Calculated properties

When trigonal Ra3CaTa2O9 (P-3m1) is calculated with r2SCAN, the electron effective mass is 0.92 m0.
We ran r2SCAN+U on monoclinic Ca6AlCr3Si6O24 (C2/c) and found that its electron effective mass is 34.00 m0.
We ran r2SCAN on Hg2Mo2O7 (P-1) and found that its electron effective mass is 1.00 m0.
When MgCd2ZnSe4 (I-4) is calculated with r2SCAN+rVV10, the electron effective mass is 0.15 m0.
We ran r2SCAN on tetragonal MgBeH4 (I4_1/amd) and found that its electron effective mass is 0.45 m0.
When orthorhombic Si (P222_1) is calculated with r2SCAN, the electron effective mass is 0.33 m0. In experiments on Si (phase not stated), the electron mass is 0.19 m_e (lowest value of the anisotropic mass).
We ran r2SCAN on trigonal BaBiNbO6 (P-31c) and found that its electron effective mass is 0.70 m0.
We ran r2SCAN+rVV10 on triclinic C8H5NO2 (P-1) and found that its electron effective mass is 3.10 m0.
We ran r2SCAN+rVV10 on tetragonal RbTlSnCl4 (I4mm) and found that its electron effective mass is 0.35 m0.
We ran r2SCAN on triclinic AgSnF6 (P-1) and found that its electron effective mass is 20.00 m0.
When trigonal Ba2Mn2F11 (P3_2) is calculated with r2SCAN+U, the electron effective mass is 7.30 m0.
We ran r2SCAN+U on monoclinic Li2Fe(AsO4)(CO3) (P2_1/m) and found that its electron effective mass is 10.00 m0.
We ran r2SCAN+rVV10 on monoclinic RhTe2Br (C2/m) and found that its electron effective mass is 0.67 m0.
When rhombohedral NaAcTe2 (R-3m) is calculated with r2SCAN+rVV10, the electron effective mass is 0.45 m0.
We ran r2SCAN on orthorhombic MgMnZrS4 (Imma) and found that its electron effective mass is 0.61 m0.
We ran r2SCAN+rVV10 on monoclinic K2PmHoTe4 (P2/m) and found that its electron effective mass is 0.51 m0.
When triclinic C11H18N6 (P-1) is calculated with r2SCAN+rVV10, the electron effective mass is 4.20 m0.
When KCuIF (P3m1) is calculated with r2SCAN+rVV10, the electron effective mass is 0.27 m0.
When tetragonal GdAgSe2 (I4_1md) is calculated with r2SCAN+rVV10, the electron effective mass is 0.72 m0.
When AcInO3 (Pnma) is calculated with r2SCAN, the electron effective mass is 0.36 m0.
When K2SrSnTe4 (I-42m) is calculated with r2SCAN+rVV10, the electron effective mass is 0.41 m0.
When Cs2NpTe3 (Cmcm) is calculated with r2SCAN+rVV10, the electron effective mass is 0.17 m0.
When monoclinic ScMoO4Br (C2/m) is calculated with r2SCAN, the electron effective mass is 1.50 m0.
When TlIn2F7 (Cmmm) is calculated with r2SCAN, the electron effective mass is 1.70 m0.